Computed values

Task: estimate the SG4 result for tetragonal Pd-Pt-Au-Zn compound PdPtAuZn (I4/mmm) (remark: doubtful: it includes the strain energy of another functional's geometry).
Answer: ΔH_mix relative to Pd₂AuZn (P4/mmm) and Pt₂AuZn (P4/mmm) -3.355 meV atom⁻¹